First-principles data

formula	space group	case	method	result
Ba2RhTaO6	Fm-3m	K on Ba's site	r2SCAN	acceptor-related photoluminescence bandwidth (room temperature) 0.51 eV; defect Huang-Rhys factor S 7.2
YKS₂	R3̄m, rhombohedral	P_S	r2SCAN+rVV10	acceptor-related photoluminescence bandwidth (room temperature) 0.43 eV; defect Huang-Rhys factor S 20.9
Sr₂LiNI₂	P3̄m1, trigonal	Te_I	r2SCAN+rVV10	acceptor-related photoluminescence bandwidth (room temperature) 0.37 eV; defect Huang-Rhys factor S 14.4
AgYS₂	Pnma, orthorhombic	P_S	r2SCAN+rVV10	acceptor-related photoluminescence bandwidth (room temperature) 0.38 eV; defect Huang-Rhys factor S 16.2
CuZn2AlTe4	Pnma	Sb on Te's site	r2SCAN+rVV10	acceptor-related photoluminescence bandwidth (room temperature) 0.21 eV
lead oxymolybdate	C2/m, monoclinic	Tl_Pb	r2SCAN	acceptor-related photoluminescence bandwidth (room temperature) 0.59 eV; defect Huang-Rhys factor S 22.6